First-principles data

Task: estimate the DFT (r2SCAN) result for the Mo-Cr-Ga compound MoCrGa [I4mm].
Answer: resistivity times mean free path along worst axis 52.2 ×10⁻¹⁶ Ω m²

Q: What does r2SCAN+U give for Li2Al2CrSbO8 [Cm]?
A: The hole mass (along b) is 2.0 m_e.

Q: What does DFT (r2SCAN) give for pentaniobium trisilicide (Nb5Si3) [I4/mcm]?
A: The resistivity times mean free path along worst axis is 18.8 ×10⁻¹⁶ Ω m².

Task: estimate the DFT (r2SCAN) result for the titanium sulfide Ti2S [Pnnm].
Answer: elastic constant (C44) 119 GPa, elastic constant (C55) 107 GPa and elastic constant (C66) 66.1 GPa

Q: What does DFT (r2SCAN) give for Pd8P2S [C2/m]?
A: The permittivity at 633 nm (ε1) is -1.5 and the permittivity at 633 nm (ε2) is 15.

Task: estimate the DFT (r2SCAN) result for the Ca-Y-Pd compound Ca3YPd4 [P4/mmm].
Answer: reflectance (450 nm) 45 %, reflectance (550 nm) 63 %, reflectance (633 nm) 71 % and reflectance (650 nm) 73 %

Q: What does r2SCAN+rVV10 give for the Sr-Ca-Pd-Bi compound Sr2CaPd3Bi4 [P-4m2]?
A: The permittivity at 633 nm (ε1) is 2.9 and the permittivity at 633 nm (ε2) is 9.2.

Q: What does r2SCAN+U give for SrLaNiRuO6 [Pc]?
A: The electron effective mass is 5.50 m_e.